DFT results

YScIr (10-10) (P-62m), 12.2 Å thick layer by HSE06 → work function φ 2.88 eV